{"compound": "Mg2InSbN4", "space_group": "Pmn21, No. 31", "method": "BSE on r2SCAN", "N K-edge XLD [Mb]": 2.61, "Bethe-Salpeter exciton binding energy E_b of the first N 1s absorption peak [eV]": -1.5}
{"compound": "InGa2N3", "space_group": "Cmc21, No. 36", "method": "BSE on r2SCAN", "N K-edge XLD [Mb]": 1.08, "Bethe-Salpeter exciton binding energy E_b of the first N 1s absorption peak [eV]": -3.7}
{"compound": "In2(CN2)3", "space_group": "R-3c, No. 167", "method": "BSE on r2SCAN", "N K-edge XLD [Mb]": 2.17, "Bethe-Salpeter exciton binding energy E_b of the first N 1s absorption peak [eV]": -0.9}
{"compound": "cadmium cyanamide", "space_group": "R-3m, No. 166", "method": "BSE on r2SCAN", "N K-edge XLD [Mb]": 3.28, "Bethe-Salpeter exciton binding energy E_b of the first N 1s absorption peak [eV]": 0.9}
{"compound": "Ga2AlN3", "space_group": "Imm2, No. 44", "method": "BSE on r2SCAN", "N K-edge XLD [Mb]": 1.31, "Bethe-Salpeter exciton binding energy E_b of the first N 1s absorption peak [eV]": -1.3}
{"compound": "Si(NH2)2F2", "space_group": "C2/m, No. 12", "method": "BSE on r2SCAN", "N K-edge XLD [Mb]": 7.95, "Bethe-Salpeter exciton binding energy E_b of the first N 1s absorption peak [eV]": 1.2}
{"compound": "nitrosyl bromide", "space_group": "P21/c, No. 14", "method": "BSE on r2SCAN", "N K-edge XLD [Mb]": 16.81, "Bethe-Salpeter exciton binding energy E_b of the first N 1s absorption peak [eV]": 3.1}
{"compound": "SrTiN2", "space_group": "P4/nmm, No. 129", "method": "BSE on r2SCAN", "N K-edge XLD [Mb]": 1.44, "Bethe-Salpeter exciton binding energy E_b of the first N 1s absorption peak [eV]": -1.1}